{"formula": "rhombohedral CrSiTe3 (chromium silicon telluride)", "sg": "R-3", "case": "uniaxial [1-100] strain of +1.6%", "xc": "PET-OMat-S+D3(BJ) (machine-learned potential)", "volume [Å³ per atom]": 26.1}